Computed values

[r2SCAN] RuB [P-6m2], (11-21) surface: surface energy = 2.84 J/m2